Task: estimate the MS0 result for FrInSe2 (R-3m).
Answer: formation energy -0.83 eV per atom